{"formula": "V3Ga (vanadium-gallium)", "sg": "Cmcm, orthorhombic", "xc": "r2SCAN", "log moment slope with log volume": 6.06, "hydrostatic bulk modulus [GPa]": 158}
{"formula": "TiTa6Mo2", "sg": "C2/m, monoclinic", "xc": "r2SCAN", "bulk modulus [GPa]": 200}
{"formula": "Bi25VO40", "sg": "C2, monoclinic", "xc": "r2SCAN", "mean Bader basin volume (Bi) [Å³]": 20.2, "mean Bader basin volume (V) [Å³]": 7.3, "mean Bader basin volume (O) [Å³]": 14.5}
{"formula": "Y3AgIn3", "sg": "C2/m, monoclinic", "xc": "r2SCAN", "nearest neighbours (Ag–In) [Å]": 2.72, "nearest neighbours (In–In) [Å]": 2.87, "nearest neighbours (Y–In) [Å]": 3.15}